[r²SCAN+rVV10] paraelectric lithium niobate, (11-26) slab: surface energy = 1.28 J/m²